At the DFT (PBEsol) level, Sc2MoN2O2 (P-6m2) (on the lattice of Y2MoN2O2) shows a mean distance to the nearest neighbour of 2.167 Å and a mean distance from the Sc site to its 6 nearest neighbours of 2.337 Å.

At the DFT (LDA) level, monoclinic ordered Ge0.25Si0.75O2 (C2, monoclinic) (+2% biaxial strain in the (100) plane) shows a longest distance from Si to its first shell of neighbours of 1.619 Å and a strain normal to the (100) plane of -0.014 %.

At the DFT (LDA) level, trigonal CuSnAl2S5 (P3m1, trigonal) shows a volume of 17.6 Å³/atom.

At the r2SCAN+rVV10 level, trigonal RuCo (P3m1, trigonal) (remark: doubtful: it includes the strain energy of another functional's geometry) shows an energy of formation of 0.19 eV/atom.

At the DFT (PBEsol) level, CaZn3O4 (Amm2) (-2% biaxial strain in the (010) plane) shows a mean electron mass of 0.24 m_e.

According to MACE-MPA-0+D3(BJ) (machine-learned potential), rhombohedral LaGaB2O6 (R3, rhombohedral) has a lowest optical phonon at the zone centre (negative if imaginary) of 102.3 cm⁻¹.

According to DFT (r2SCAN), rhombohedral CuAlTi2O6 (R3, rhombohedral) (-1.5% biaxial strain in the (0001) plane) (remark: doubtful) has a mean electronic relative permittivity of 8.469 and a long-wavelength refractive index (mean over directions) of 2.910.

According to PBE+D3(BJ), epsilon-InSe (P-6m2, hexagonal) (+1% biaxial strain in the (0001) plane) has a strain normal to the (0001) plane of -0.768 %.

According to r2SCAN+SOC, tetragonal BaTiO3 (P4mm, tetragonal) (-1% biaxial strain in the (100) plane) has a computed band gap of 2.24 eV. In experiments on BaTiO3 (P4mm), the band gap is 3.3 eV (n-type).

According to DFT (LDA), trigonal Pb2ZnS3 (P-3m1, trigonal) has an energy of formation of -0.61 eV/atom.

At the AM05 level, Ag2Mg2CS (P4mm) shows a hole mass (harmonic mean over directions) of 0.317 m_e.

According to GFN1-xTB (tight binding), GaAl2BAs4 (Cm) (at 2 GPa) (remark: doubtful: it relaxed to a cell whose proportions differ from the given one's by over 8%) has a volume of 18.1 Å³/atom.